Simulation summary

Crystal; Symmetry; Functional; Formation enthalpy [eV/atom]
MnZn6; Cmmm; PET-OMat-S (machine-learned potential); 0.0